Relaxed structures from a DFT study of an α-In2Se3-type monolayer of Ga2Se3; at -1% biaxial strain

They can include metastable forms, forms that only their symmetry keeps from distorting, and reference structures, such as a clean host or a free molecule. Many lattices were held, and may come from another functional.

A free-standing sheet (2 Ga and 3 Se atoms), relaxed in r2SCAN+rVV10 while held at one point of the path of reversal:
5
Lattice="3.2375 -1.8692 0 3.2375 1.8692 0 0 0 21" pbc="T T F"
Se 2.534 -1.226 7.278
Ga 1.419 0.647 8.445
Se 2.487 0.388 10.505
Ga 4.858 -0.829 12.567
Se 3.81 1.021 13.732

A free-standing sheet (2 Ga and 3 Se atoms), relaxed in r2SCAN:
5
Lattice="3.2521 -1.8776 0 3.2521 1.8776 0 0 0 21" pbc="T T F"
Se 2.575 -1.174 7.263
Ga 1.457 0.717 8.422
Se 2.444 0.341 10.5
Ga 4.878 -0.869 12.578
Se 3.822 0.985 13.737

A free-standing sheet (2 Ga and 3 Se atoms), relaxed in r2SCAN while held at one point of the path of reversal:
5
Lattice="3.2521 -1.8776 0 3.2521 1.8776 0 0 0 21" pbc="T T F"
Se 2.574 -1.196 7.269
Ga 1.453 0.688 8.428
Se 2.478 0.402 10.506
Ga 4.861 -0.876 12.583
Se 3.81 0.982 13.74

A free-standing sheet (2 Ga and 3 Se atoms), relaxed in PBEsol:
5
Lattice="3.2331 -1.8666 0 3.2331 1.8666 0 0 0 21" pbc="T T F"
Se 2.481 -1.261 7.294
Ga 1.368 0.614 8.474
Se 2.503 0.297 10.5
Ga 4.894 -0.745 12.526
Se 3.842 1.095 13.706

A free-standing sheet (2 Ga and 3 Se atoms), relaxed in PBEsol while held at one point of the path of reversal:
5
Lattice="3.2331 -1.8666 0 3.2331 1.8666 0 0 0 21" pbc="T T F"
Se 2.486 -1.278 7.297
Ga 1.371 0.587 8.48
Se 2.546 0.379 10.502
Ga 4.864 -0.768 12.533
Se 3.821 1.079 13.712

A free-standing sheet (2 Ga and 3 Se atoms), relaxed in LDA:
5
Lattice="3.2028 -1.8491 0 3.2028 1.8491 0 0 0 21" pbc="T T F"
Se 2.436 -1.278 7.326
Ga 1.334 0.577 8.499
Se 2.492 0.287 10.5
Ga 4.865 -0.705 12.501
Se 3.819 1.118 13.674
